Simulation summary

low-density amorphous structure of InGaZnO₄ at 5.24 grams per cubic centimetre, Zn atom (bonded to 4 O; 2.98 Å from the defect) at an O vacancy holding one H (charge +1; as H on metal; the missing O was bonded to 1 Ga and 2 Zn; nearest metals Ga at 1.9 Å, Zn at 2.1 Å, Zn at 2.2 Å, Zn at 3.0 Å and Ga at 3.0 Å) by HSE06 on r2SCAN geometries (remark: such values missed their lab check; a learned potential made the glass; includes a lasting rearrangement of the glass) -> ⁶⁷Zn quadrupole coupling constant (C_Q) -14.9 MHz
non-crystalline In–Ga–Zn oxide with [In]:[Ga]:[Zn] = 1:3:6, Zn atom (bonded to 4 O at 1.93 to 2.08 Å), melt-quench model no. 4, without defects by LAK on r2SCAN geometries (remark: such values missed their lab check; a learned potential made the glass) -> ⁶⁷Zn quadrupole coupling constant (C_Q) 19.2 MHz
a-InZnO (In:Zn = 1:3), Zn atom (bonded to 4 O; 3.60 Å from the defect) at an O vacancy (charge +2; the missing O was bonded to 1 In and 3 Zn; nearest metals Zn at 1.7 Å, In at 2.0 Å, Zn at 2.6 Å, Zn at 3.1 Å and Zn at 3.2 Å) by LAK on r2SCAN geometries (remark: such values missed their lab check; a learned potential made the glass) -> ⁶⁷Zn quadrupole coupling constant (C_Q) 30.1 MHz
amorphous In-Ga-Zn oxide (In:Ga:Zn = 3:1:2), Zn atom (bonded to 5 O; to 6 O without the defect; 3.11 Å from the defect) at interstitial H (charge -1; as a hydroxyl; nearest metals Zn at 2.5 Å, Ga at 2.9 Å, In at 2.9 Å, Ga at 2.9 Å and In at 3.0 Å) by HSE06 on r2SCAN geometries (remark: such values missed their lab check; a learned potential made the glass; it may ionize in a larger cell; metals trap two of the electrons, and in HSE06 such forms are almost never as stable as charge +1) -> ⁶⁷Zn quadrupole coupling constant (C_Q) 12.6 MHz
non-crystalline In–Ga–Zn oxide with [In]:[Ga]:[Zn] = 4:2:3, Zn atom (bonded to 4 O; 3.86 Å from the defect) at an O vacancy holding one H (charge +1; as H on metal; the missing O was bonded to 3 In and 1 Zn; nearest metals In at 1.9 Å, Zn at 2.0 Å, In at 2.5 Å, In at 3.1 Å and Zn at 3.5 Å) by HSE06 on r2SCAN geometries (remark: such values missed their lab check; a learned potential made the glass) -> ⁶⁷Zn quadrupole coupling constant (C_Q) 34.9 MHz
non-crystalline In–Ga–Zn oxide with [In]:[Ga]:[Zn] = 1:1:2, Zn atom (bonded to 4 O at 1.89 to 2.01 Å), melt-quench model no. 3, without defects by r2SCAN meta-GGA (remark: such values missed their lab check; a learned potential made the glass) -> ⁶⁷Zn quadrupole coupling constant (C_Q) 18.3 MHz, ηQ 0.88
amorphous In-Ga-Zn oxide (In:Ga:Zn = 1:1:4), Zn atom (bonded to 3 O and 1 H; to 4 O without the defect; 1.96 Å from the defect) at an O vacancy holding two H (charge 0; as two H on metals; the missing O was bonded to 1 Ga and 2 Zn; nearest metals Zn at 1.8 Å, Zn at 1.9 Å, Ga at 2.4 Å, Zn at 3.3 Å and Ga at 3.3 Å) by r2SCAN meta-GGA (remark: such values missed their lab check; a learned potential made the glass) -> ⁶⁷Zn quadrupole coupling constant (C_Q) 40.5 MHz, ηQ 0.69